Computed values

At the HSE06 on r²SCAN geometries level, a Zn atom (bonded to 3 O; 2.38 Å from the defect) at interstitial H (charge +1; as a hydroxyl; nearest metals Zn at 2.4 Å, Ga at 2.5 Å, Zn at 2.7 Å, Zn at 3.3 Å and Zn at 3.3 Å) in reduced-density amorphous InGaZnO$_{4}$ (ρ = 4.75 g cm⁻³) (remark: such values missed their lab check; a learned potential made the glass; includes a lasting rearrangement of the glass) shows a quadrupole coupling C_Q of ⁶⁷Zn of 46.0 MHz.